DFT results

Task: estimate the PBE result for a 2D sheet of ZrSn3S8 (in-plane uniaxial ε = -0.75%, ⊥ shortest lattice translation).
Answer: electron affinity (EA) 5.9 eV

Q: What does MACE-MPA-0 (machine-learned potential) give for ordered Sn0.5Si0.5O2 [P63]?
A: The minimum optical phonon frequency ω_min at the Γ point (imaginary modes negative) is -66.14 1/cm.

Q: What does PBE give for Nb2Se5 [I4/mmm] (at p = 1 GPa)?
A: The volume per atom is 39 Å^3/atom.

Task: estimate the optB88-vdW result for a 2D sheet of ordered Mo0.5W0.5Te2 (remark: without LO-TO splitting).
Answer: maximum zone-center phonon frequency (no LO-TO splitting) 272 1/cm

Task: estimate the vdW-DF result for Hf3V2Se6Te4 [P3m1] (remark: doubtful: it includes the strain energy of another functional's geometry).
Answer: ΔEf -0.8 eV atom⁻¹

Task: estimate the PBEsol result for Ta3Ir3Ge2Si [P-6].
Answer: volumetric mass density 15.72 g/cc, average nearest-neighbour interatomic distance 2.503 angstrom, a 6.419 angstrom, c-axis length 3.827 angstrom and average nearest-neighbor distance at the 12-coordinate Ir site 2.786 angstrom

Task: estimate the PBEsol result for SnGe2Te3 [Cm].
Answer: volume per atom 29 Å^3/atom

Q: What does PBE+U give for LiCa2V3O9 [C2]?
A: The ΔEf is -2.7 eV atom⁻¹.

Task: estimate the PBE result for ordered Sc0.8In0.2N [R-3m] (ε_biax = +0.75% in the (10-10) plane).
Answer: a 3.228 angstrom, c-axis length 39.57 angstrom, volumetric mass density 5.060 g/cc, average nearest-neighbour interatomic distance 2.266 angstrom, minimum first-shell coordination distance d_min of N 2.247 angstrom and largest N–ligand distance in the first coordination shell 2.344 angstrom

Q: What does LDA give for CaZn2Sb2 [P-3m1] (ε_biax = +3% in the (0001) plane)?
A: The strain perpendicular to the (0001) plane is -2.313 %.

Task: estimate the PBE result for wurtzite BeS (at p = 20 GPa).
Answer: a 3.257 angstrom, c-axis length 5.389 angstrom, volumetric mass density 2.755 g/cc, average nearest-neighbour interatomic distance 2.002 angstrom, minimum first-shell coordination distance d_min of S 2.002 angstrom and largest S–ligand distance in the first coordination shell 2.009 angstrom
In the lab, BeS (F-43m) at ambient pressure shows a density of 2.4 g/cm³ (298 K).

Q: What does PBE+D3(BJ) give for AlB3N4 [Imm2]?
A: The volume per atom is 10 Å^3/atom.

Q: What does LDA give for MoSeTe [P-3m1] (+3% biaxial strain in the (0001) plane) (remark: without LO-TO splitting)?
A: The maximum zone-center phonon frequency (no LO-TO splitting) is 314 1/cm.

Q: What does r2SCAN give for Ga2AlPAs2 [Cm] (remark: doubtful)?
A: The effective mass of electrons is 0.37 mₑ.

Q: What does LDA give for Cd3Se2Te [P3m1] (ε_biax = +2% in the (0001) plane)?
A: The volume per atom is 30 Å^3/atom.

Task: estimate the PET-MAD-S 1.6 (machine-learned potential) result for TiMoN2 [P3m1] (ε_biax = -3% in the (10-10) plane).
Answer: volume per atom 10 Å^3/atom

Q: What does PBEsol give for Ba2ZrNbO6 [Fm-3m]?
A: The average DOS within approximately ±0.2 eV of the Fermi level is 0.206 states/eV per atom, the G_VRH is 95.38 GPa, the isotropic Young's modulus in the Voigt–Reuss–Hill (VRH) scheme is 241.3 GPa, the elastic stiffness constant C11 is 334.9 GPa, the elastic stiffness constant C12 is 89.41 GPa and the elastic stiffness constant C44 is 80.49 GPa.

Q: What does PET-MAD-S 1.6+D3(BJ) (machine-learned potential) give for ordered HgSe0.75S0.25 [P-43m] (ε_biax = -1.2% in the (001) plane)?
A: The E_strain is 0.803 meV per atom and the average in-plane stress (σxx + σyy)/2 (tensile > 0) is -0.362 GPa.

Q: What does r2SCAN give for grattarolaite (Fe3PO7) (remark: not the ground state)?
A: The net magnetic moment μ is 1.4 μ_B/atom.

Task: estimate the PBE result for InGaS3 [R3c] (+3% shear, axes [11-20] and [1-100]).
Answer: average nearest-neighbour interatomic distance 2.425 angstrom, minimum first-shell coordination distance d_min of Ga 2.375 angstrom and largest Ga–ligand distance in the first coordination shell 2.732 angstrom

Q: What does PBE give for ordered Mn5Ge1.5Si1.5 [P-62m]?
A: The a is 7.018 angstrom and the c-axis length is 4.885 angstrom.

Q: What does HSE03 give for a 2D sheet of SnS?
A: The VBM depth below vacuum is 4.7 eV.

Task: estimate the PBE result for LaPd2 [P6/mmm] (ε_biax = +2% in the (0001) plane).
Answer: theoretical Eg 0.0 eV

Q: What does PBE give for Sc3InN4 [Pmmm] (+3% shear strain between [100] and [010])?
A: The minimum optical phonon frequency ω_min at the Γ point (imaginary modes negative) is 119.3 1/cm.